Computed values

Formula, Method, Remark, log10 of the forward reaction rate per site in s⁻¹ at unit coverages and 200 °C, log10 of the forward reaction rate per site in s⁻¹ at unit coverages and 300 °C, log10 of the forward reaction rate per site in s⁻¹ at unit coverages and 400 °C, "log₁₀(k_−1/s⁻¹), reverse step, per site with θ = 1 for each reacting adsorbate, T = 300 °C"
reaction WCl5* + B* → WCl4* + BCl* on the W(110) surface, harmonic transition-state theory on r²SCAN+rVV10//rev-vdW-DF2, "the same calculation in rev-vdW-DF2 missed its lab check on barriers; the barrier may be far too high, as the path may not begin at the reactant's lowest pose; only an estimate, as no saddle converged", 6.6, 7.5, 8.2, 5.1